DFT results

Ti₂NbCu [P4/nmm, no. 129] | r²SCAN+rVV10 | E_form: -0.02 eV/atom
Li2Ga2O(BO3)2 [P21/m] | HSE06 | E_form: -2.28 eV/atom
SrCdO₂ [R-3m, no. 166] | r2SCAN | E_form: -2.10 eV/atom
CaMnN2 [R-3m] | r²SCAN+rVV10 | E_form: -0.94 eV/atom
cobalt tetrafluoride (CoF₄) [C2/c, no. 15] | r²SCAN+U | E_form: -1.67 eV/atom
MgCuAs [Pnma, no. 62] | r2SCAN | E_form: -0.43 eV/atom
K₃LiPd₂O₆ [C2/m, no. 12], without spin polarization | PBE | E_form: -1.04 eV/atom
Cs₂NaSb [P6₃/mmc, no. 194] | BEEF-vdW | E_form: -0.42 eV/atom